First-principles data

HISS predicts that Ta substituting for V in VW2GeSi5 (space group I4mm) (1 in 4) has a DOS within ~0.4 eV of EF of 0.172 states/eV per atom.
GGA-PBEsol gives cubic Ni₃In (space group Pm3̄m) a DOS within ~0.4 eV of EF of 1.156 states/eV per atom, a spin polarization P close to the Fermi level of -26.48 % and a largest atomic spin magnetic moment of 0.238 μ_B.
HSE gives the Hf_W defect in hexagonal WAl₅ (space group P6₃22) (sublattice concentration 1/6) a DOS within ~0.4 eV of EF of 0.167 states/eV per atom.
GGA-PBEsol gives the neutral V_Ge defect in tetragonal SrNiSn₂Ge (space group I4mm) (25-atom supercell) a DOS within ~0.4 eV of EF of 0.387 states/eV per atom.
DFT-LDA predicts that the Ni_Pt defect (site 4 of 4) in tetragonal V₂Pt₉Au (space group P4/mmm) (sublattice concentration 1/18) has a DOS within ~0.4 eV of EF of 1.104 states/eV per atom, a spin polarization P close to the Fermi level of 15.88 % and a largest atomic spin magnetic moment of 0.504 μ_B.
r²SCAN predicts that the Zn_Al defect (next to 1 Ag, 6 Al and 5 Cu) in monoclinic Ag₃Cu₂Al₅ (space group Cm) (sublattice concentration 1/15) has a DOS within ~0.4 eV of EF of 0.226 states/eV per atom.
r²SCAN+rVV10 gives the neutral V_Nb defect in trigonal Ta₂NbWS₈ (space group P3m1) (48-atom supercell) a DOS within ~0.4 eV of EF of 0.448 states/eV per atom.
HISS predicts that the Cd_Al defect in monoclinic Pt₄Pd₃Al (space group C2/m) (sublattice concentration 1/4) has a DOS within ~0.4 eV of EF of 0.669 states/eV per atom.
HSE gives rhombohedral Sc₄IrCu₂Al (space group R3̄m) a DOS within ~0.4 eV of EF of 0.477 states/eV per atom.
GGA-PBEsol gives Cr substituting for Co in MnCo2Ge (space group Fm-3m) (1 in 16) (remark: doubtful) a DOS within ~0.4 eV of EF of 0.402 states/eV per atom, a spin polarization P close to the Fermi level of 56.39 %, a net spin magnetic moment per cell of 37 μ_B and a largest atomic spin magnetic moment of 3.028 μ_B.
HSE gives the neutral Sb_Cu defect (site 1 of 11) in monoclinic Cu₁₁Sb₃ (space group Pm) (28-atom supercell) a DOS within ~0.4 eV of EF of 0.180 states/eV per atom.
HSE gives the Ni_Co defect (8-fold site) in tetragonal FeCo₃Al₂ (space group P4/mmm) (sublattice concentration 1/12) (remark: doubtful: the cells may be in different spin or electronic states, so their differences needn't come from the stated change) a DOS within ~0.4 eV of EF of 0.235 states/eV per atom, a spin polarization P close to the Fermi level of 12.44 % and a net spin magnetic moment per cell of 24.37 μ_B.
HSE predicts that trigonal HfWSi₂C₄ (space group P3m1) has a DOS within ~0.4 eV of EF of 0.269 states/eV per atom.
r²SCAN+SOC predicts that a neutral B interstitial in Au2Cu4Sn3Bi3 (space group P3m1) (36-atom cell) has a DOS within ~0.4 eV of EF of 0.364 states/eV per atom.
rev-vdW-DF2 predicts that the neutral Pd_Hf defect in trigonal HfPdNiAl (space group P3̄m1) (32-atom supercell) has a DOS within ~0.4 eV of EF of 0.551 states/eV per atom.
r²SCAN+SOC predicts that Sc4InC2S (space group P-6m2) has a DOS within ~0.4 eV of EF of 0.273 states/eV per atom.